Simulation summary

DFT-HSE06 gives a defect pair of B-site Mg and a N-on-B antisite defect in hexagonal BN (at the measured lattice, charge +2, spin 1/2, about C1 symmetry, nucleus: N with 2 B at 1.39 to 1.42 Å and 1 Mg at 1.94 Å, 2.66 Å from the atom with the most spin) a N$_{p}$↑ − N$_{p}$↓ in the atom's PAW sphere of 0.119 electrons.
rev-vdW-DF2 predicts that the band of the Mo-F stretch of F bonded to Al and Mo (the 3rd highest in wavenumber of 3 such; one mode per cell) at the reacting site after the step MoF6 → MoF5* + F* on bare Al(111) (1.1 nm² cell) (remark: such values missed their lab check in r2SCAN+rVV10; the product may have lower forms) has a band position (harmonic approximation) of 301 1/cm.
rev-vdW-DF2 gives the band of the C-H stretch of CH bonded to two C and two Mo (4 modes per cell) at the reacting site before the step C5H5* + H* → CpH (earlier: CpH dissociates at a bond to H) on bare Mo(110) (1.1 nm² cell) a mean bond length ⟨r⟩ of the stretching bonds of 1.096 angstrom.
DFT-r2SCAN predicts that F-43m AlAs containing 6.8×10²⁰ cm⁻³ of Si_As defects (3.12% of As sites) (periodically repeated neutral dopants, lattice constants fixed at the undoped r2SCAN values, no SOC) (remark: not checked against measurements) has an energy of the lowest split conduction-band-edge level in the doped crystal relative to the undoped edge of 0.023 eV, an unfolded spectral weight of the lowest component of the split conduction band minimum of 67 %, a doping-induced energy shift of the second level from the bottom of the split CB edge manifold of 0.066 eV and a spectral weight of the second-lowest CBM-derived level of 33 %.
DFT-PBEsol predicts that the antipolar o-phase of Hf$_{0.5}$Zr$_{0.5}$O$_{2}$ with space group P 2_1/b 2_1/c 2_1/a (Pbca) (in-plane cell vectors of the polar phase's (101) plane scaled by +3% biaxial strain, own orientation of lowest energy, one special quasi-random Hf$_{16}$Zr$_{16}$O$_{64}$ cell) (remark: not checked against measurements) has a min(a$_{pc}$, b$_{pc}$, c$_{pc}$) of 5.099 angstrom, an intermediate pseudocubic lattice parameter of 5.144 angstrom and a largest pseudocubic lattice parameter of 5.185 angstrom.
RPBE on r2SCAN geometries predicts that Al-site Cr in tetragonal AlTiN$_{2}$ (I4$_{1}$/amd) (alloy with an ordered atomic arrangement) (remark: not checked against measurements) has a solution energy of Cr relative to bulk Cr and bulk Al of 0.79 eV.
harmonic transition-state theory on rev-vdW-DF2 predicts that the reaction Rh(C2H4)2(acac)* → Rh(CH3C(O)CHC(CH2)O)(C2H4)2* + H* on Rh(211) precovered with 7.9 NH per nm² (1.78 nm² cell, acac: acetylacetonate) (remark: this method missed its lab check on clean surfaces' barriers; may be too fast, as any rise to the separated fragments isn't counted) has a log₁₀ of the forward rate constant k$_{f}$ (s⁻¹) at 200 °C of -0.8, a log₁₀ of the forward rate constant k$_{f}$ (s⁻¹) at 300 °C of 1.5, a log₁₀ of the forward rate constant k$_{f}$ (s⁻¹) at 400 °C of 3.0 and a log10 γ (reaction probability per gas-phase collision with the surface, no blocking by the layer, 300 °C) of -6.4.
DFT-HSE06 predicts that Ge dangling bond back-bonded to three Ge atoms, plus added OH, near the SiO$_{2}$/Ge(001) interface (z = 1.0 Å into Ge, with z = 0 at interface 2) (remark: one site in one model; the site was built around H, so may be tight; a lower structure may be missing; its depth differs with its charge; not checked against measurements) has a dissociation energy into the defect plus a free OH radical (positive if bound), charge 0 conserved of 3.55 eV, a binding energy (positive if bound) relative to a free OH radical, Fermi level at the VBM of Ge of 3.48 eV, an E$_{bind}$ (gas-phase OH radical reference, >0 = bound), E$_{F}$ at midgap of Ge of 3.15 eV and an energy released on binding a free OH radical, Fermi level at the conduction band minimum of Ge of 2.82 eV.